{"compound": "Al3 Ni2", "space_group": "P-3m1", "system": "sulfur at an interstitial site, S kicks out one Ni and occupies its site, S2 partial pressure of 1 bar, neglecting compound formation", "method": "PBEsol on rescaled r2SCAN geometries", "remark": "not checked against measurements; the lowest interstitial has a host atom off its site, which may take a high barrier to reach; in the undisturbed crystal it would dissolve less, bind to vacancies more strongly and perhaps move faster", "log10 of the sulfur solubility (atoms per host atom) at 100 °C": -8.7, "log10 of the sulfur solubility (atoms per host atom) at 400 °C": -6.8, "log10 of the sulfur solubility (atoms per host atom) at 800 °C": -5.8}
{"compound": "Ti2N", "space_group": "P42/mnm", "system": "interstitial S, S takes a site of N and pushes that atom out, under 1 bar each of H2S and H2, if no compound forms", "method": "r2SCAN+rVV10 on rescaled r2SCAN geometries", "remark": "not checked against measurements; the lowest interstitial has a host atom off its site, which may take a high barrier to reach; in the undisturbed crystal it would dissolve less, bind to vacancies more strongly and perhaps move faster; beyond the dilute limit, so only a formal value", "log10 of the sulfur solubility (atoms per host atom) at 100 °C": -0.7, "log10 of the sulfur solubility (atoms per host atom) at 400 °C": -1.5, "log10 of the sulfur solubility (atoms per host atom) at 800 °C": -1.8}